Compound & Space group & System & Method & Remark & Result \\
\hline
orthorhombic MgPd5 & Cmmm & - & hybrid DFT (HSE06) & - & volume 15.1 Å³/atom \\
rhombohedral Al4BNAs4 & R3m & - & PET-OMat-S (machine-learned potential) & - & formation energy -0.26 eV/atom \\
monoclinic Ti2MoTe6 & C2/m & - & r²SCAN+rVV10 & - & formation energy -0.57 eV/atom \\
orthorhombic MnIrRhSn & Pmmm & - & MS-B86bl & not the ground state & density of states within about 0.2 eV of the Fermi level 0.488 states/eV per atom; mean Fermi velocity 3.529 10⁵ m/s; spin polarisation near the Fermi level 22.79 %; largest spin moment on one atom 3.934 μB \\
trigonal BeCd2Te3 & P3m1 & +2.4% (0001) biaxial strain & DFT (r2SCAN) & without LO-TO splitting & highest zone-center phonon frequency 473 cm-1 \\
AgSbF6 & R-3 & - & BLYP & without LO-TO splitting & highest zone-center phonon frequency 550 cm-1 \\
orthorhombic GaAl2As2Sb & Imm2 & - & PET-OMAD-S (machine-learned potential) & - & bulk modulus 60 GPa \\
orthorhombic HfGeSi2O8 & Immm & - & DFT-PBEsol & without LO-TO splitting & highest zone-center phonon frequency 910 cm-1 \\
orthorhombic CdAlInO4 & Imma & - & r²SCAN+D3(BJ) & - & static dielectric constant 10.1 \\
trigonal InSiS3 & P-31m & +0.5% (0001) biaxial strain & HSE06+D3 & - & lowest optical phonon at the zone centre (negative if imaginary) 54.51 cm⁻¹ \\
monoclinic BaSrCdTeO6 & Cm & - & hybrid DFT (HSE06) & - & formation energy -2.02 eV/atom \\
triclinic ordered CuIn0.5Al0.5S1.5Se0.5 & P1 & - & DFT (r2SCAN) & - & calculated band gap 1.03 eV \\
cubic RhCoP & F-43m & - & DFT (r2SCAN) & - & lattice constant a 5.327 Å; density 8.472 g/cm³; mean distance to the nearest neighbour 2.307 Å \\
CuAu2Zn & I-4m2 & - & r²SCAN+rVV10 & - & density of states within about 0.2 eV of the Fermi level 0.279 states/eV per atom; mean Fermi velocity 11.91 10⁵ m/s \\
tetragonal CsAgH2I4 & I422 & - & DFT (r2SCAN) & - & density 4.521 g/cm³; mean distance to the nearest neighbour 2.352 Å; lattice constant a 8.078 Å; lattice constant c 8.447 Å; mean distance from the Ag site to its 8 nearest neighbours 3.675 Å \\
trigonal BaMgZn2Al2 & P-3m1 & - & DFT-PBEsol & - & density of states within about 0.2 eV of the Fermi level 0.441 states/eV per atom; shear modulus (Hill average) 30.13 GPa; Young's modulus (Hill average) 75.22 GPa; elastic constant C11 103.1 GPa; elastic constant C12 34.21 GPa; elastic constant C13 24.91 GPa \\
tetragonal ordered Hf0.5Zr0.5O2 & P-4m2 & at 5 GPa & DFT-PBEsol & - & lowest optical phonon at the zone centre (negative if imaginary) 121.2 cm⁻¹; mean electronic relative permittivity 5.393; mean lattice thermal conductivity at 300 K 5.962 W/(m K); lattice thermal conductivity across the c axis at 300 K 6.577 W/(m K); lattice thermal conductivity along the c axis at 300 K 4.732 W/(m K); mean lattice thermal conductivity at 300 K with a single isotope of each element 5.975 W/(m K) \\
tetragonal LaPtAsF & P4/nmm & - & r²SCAN+SOC & doubtful: it includes the strain energy of another functional's geometry & formation energy -2.14 eV/atom \\
tetragonal LaRhZnGe2 & I-4m2 & - & DFT-PBEsol & - & calculated band gap 0.00 eV \\
Cu3In3SiSe8 & P-4 & on the lattice of Cu3Ga3SiSe8 & GW (G0W0 from r²SCAN) & - & calculated smallest direct gap 1.245 eV \\
wolframite-type scandium orthotantalate & P2/c & - & r²SCAN0 & - & calculated band gap 6.95 eV \\
tetragonal MnCo2Pd & P4mm & - & vdW-DF-cx & - & density of states within about 0.2 eV of the Fermi level 0.804 states/eV per atom; mean Fermi velocity 2.895 10⁵ m/s; spin polarisation near the Fermi level -34.17 %; largest spin moment on one atom 3.377 μB \\
B19 TiAu martensite & - & - & optB86b-vdW & - & net magnetic moment 0.43 μB/atom \\
monoclinic K3Ag2AuF6 & C2/m & - & HISS+SOC & - & calculated smallest direct gap 4.751 eV; shear modulus (Hill average) 4.82 GPa; Young's modulus (Hill average) 13.40 GPa; Poisson's ratio (Hill average) 0.388; longitudinal speed of sound in a polycrystal 2.579 km/s; transverse speed of sound in a polycrystal 1.101 km/s \\